First-principles data

| compound | symmetry | method | result |
|---|---|---|---|
| CaKSiB7 | Pmc2_1 | DFT (r2SCAN) | density 2.51 g/cm³; cohesive energy 5.33 eV atom⁻¹; density of states at the Fermi level 0.106 per eV per atom |
| Ni3Sr2Sb2O12 | C2/m | DFT (r2SCAN) | maximum on-site magnetic moment 1.62 μ_B |
| PbSb2O6-type strontium metaantimonate | P-31m | r²SCAN+rVV10 | total magnetic moment per atom 0.00 μB/atom |
| bismuth copper oxysulfide | P4/nmm | HSE06+D3 | formation energy from the elements -0.78 eV atom⁻¹ |